r2SCAN+rVV10 gives a parallel bilayer of WSe2 with its upper layer shifted 1/6 of the cell's long diagonal from AbA AbA stacking (under a vertical pressure of 0.5 GPa, sites lettered from the bottom, anions in capitals, AbA BcB is at 1/3) (remark: not checked against measurements) a generalized stacking fault energy (enthalpy) relative to AbA BcB of 53.19 meV per unit cell, a van der Waals gap (distance between facing atomic planes) of 3.547 Å and a change in electrostatic potential from the bottom vacuum to the top vacuum of -9.5 mV. LDA predicts that a parallel bilayer of H-MoTe2 in AbA AbA stacking (under a vertical pressure of 0.5 GPa, sites lettered from the bottom, anions in capitals) (remark: not checked against measurements) has a generalized stacking fault energy (enthalpy) relative to AbA BcB of 116.83 meV per unit cell and a van der Waals gap (distance between facing atomic planes) of 4.080 Å. r2SCAN+rVV10 predicts that a parallel bilayer of MoSe2 with its upper layer shifted 1/6 of the cell's long diagonal from AbA AbA stacking (under a vertical pressure of 0.5 GPa, sites lettered from the bottom, anions in capitals, AbA BcB is at 1/3) (remark: not checked against measurements) has a generalized stacking fault energy (enthalpy) relative to AbA BcB of 55.37 meV per unit cell, a van der Waals gap (distance between facing atomic planes) of 3.534 Å and a change in electrostatic potential from the bottom vacuum to the top vacuum of -9.6 mV. optB86b-vdW gives R-stacked bilayer WS2 halfway between the AbA BcB and AbA CaC stackings (under a normal load of 1 GPa, stacking sequence read from the bottom, uppercase = anion) (remark: not checked against measurements; sensitive to the choice of valence shells) a generalized stacking fault energy (enthalpy) relative to AbA BcB of 20.45 meV per unit cell and a van der Waals gap (distance between facing atomic planes) of 3.060 Å.